r²SCAN gives the Σ9 (111)/(-1-15)[1-10] asymmetric tilt grain boundary in rock-salt ZrN a shortest N-N distance of 2.97 Å, a shortest N-Zr distance of 2.10 Å and a shortest Zr-Zr distance of 3.12 Å.
r²SCAN predicts that the (33-62) twin boundary in WC-type TaN has a shortest N-N distance of 2.75 Å, a shortest N-Ta distance of 1.97 Å and a shortest Ta-Ta distance of 2.80 Å.
r²SCAN gives the Σ27 (115)[1-10] symmetric tilt grain boundary in rock-salt TiN a shortest N-N distance of 2.82 Å, a shortest N-Ti distance of 1.87 Å and a shortest Ti-Ti distance of 2.86 Å.
rev-vdW-DF2 gives rock-salt NSc (No. 225) a shortest N-N distance of 3.175 Å, a shortest N-Sc distance of 2.245 Å and a shortest Sc-Sc distance of 3.175 Å.
rev-vdW-DF2 predicts that anti-rutile NTi$_{2}$ has a shortest N-N distance of 3.021 Å, a shortest N-Ti distance of 2.069 Å and a shortest Ti-Ti distance of 2.835 Å.